Simulation summary

chalcopyrite copper indium sulfide (I-42d), vanadium on the indium site, 1-in-8 replacement
functional: DFT (r2SCAN)
unit-cell parameter a: 5.496 Å
unit-cell parameter c: 11.06 Å
average distance from the dopant site to its 4 nearest neighbors: 2.337 Å
per-atom volume change ΔV/V0: -1.536 %

ReTl₂Cl₆ (Fm-3m), lead on the thallium site, 1-in-8 replacement
functional: BLYP
remark: not the ground state; doubtful: it includes the strain energy of another functional's geometry
energy of substitution: 1.10 eV

Ba3Au4 (R-3), Pt substituting for Au (site 1 of 3), 1 in 16
functional: optB88-vdW
remark: doubtful: it includes the strain energy of another functional's geometry
energy of substitution: -0.12 eV

Al₃CuTi₂ (R-3m), neutral missing copper atom, 48-atom supercell
functional: BEEF-vdW
density of states N(E) averaged over approximately EF ± 0.4 eV: 0.926 states/eV per atom